When MgZnO2 (Pmc2₁) with Sb replacing 3.12% of the Mg atoms, a dopant density of 6.6×10²⁰ cm⁻³ (neutral dopants arranged periodically in an ordered alloy, fixed undoped r2SCAN cell, without spin-orbit interaction) is calculated with r2SCAN (remark: not checked against measurements), the mean position of the Sb p level within the conduction band, referenced to Ev is 4.14 eV, the bottom of the Sb p level in the conduction band (above the valence band edge) is 3.85 eV, the highest energy of the Sb p-derived level in the conduction band, above the VBM is 4.73 eV, the occupation of the Sb p level in the conduction band is 0.0 % and the share on Sb of the Sb p level in the conduction band is 33 %.